DFT results

Q: What does PBEsol + non-self-consistent spin-orbit coupling on rescaled r2SCAN geometries give for a freestanding 2.95-nm-thick (001)-oriented thin film of tetragonal NbAs [I4$_1$md, no. 109] (asymmetric slab of 20 atomic layers, ordered F adlayer (8.3 atoms/nm²) on the Nb-terminated top surface, 300 K, transport along the lower-conductivity in-plane <100> direction) (remark: not checked against measurements)?
A: The width-normalized ballistic conductance is 5.65 G₀/nm, the area-specific ballistic conductance G$_{bal}$/A is 0.150 ×10¹⁵ S/m², the ratio of ballistic conductance per cross-sectional area to that of the bulk is 3.23 and the conductivity normalised by its bulk value at the same constant τ is 2.28.